DFT results

| formula | space group | functional | remark | energy relative to fcc [meV/atom] |
|---|---|---|---|---|
| body-centered cubic Au | - | hybrid DFT (HSE06) | doubtful: it includes the strain energy of another functional's geometry | 28.18 |
| Pb | Im3̄m | WC | doubtful: it includes the strain energy of another functional's geometry | 34.10 |
| Cu | Im-3m | DFT-LDA | doubtful | 37.11 |
| Pt | I4/mmm | PET-OMat-S (machine-learned potential) | - | 5.78 |
| hcp Sr | P6₃/mmc | RPA@r2SCAN | - | 6.00 |
| hcp Ca | - | MEAM (force field) | - | 5.02 |